Simulation summary

Hf3PtAl3Ge2 in P-62m, (10-10) surface, 17.6 Å film; r2SCAN meta-GGA; average nearest-neighbor distance 2.629 Å; distance between the top and bottom atomic planes of the slab 16.04 Å; minimum interatomic distance 2.510 Å
Hf2 Sn1 in I4/mmm, (001) face, 19.2 Å slab; r2SCAN meta-GGA; average nearest-neighbor distance 3.016 Å; distance between the top and bottom atomic planes of the slab 17.44 Å; minimum interatomic distance 2.996 Å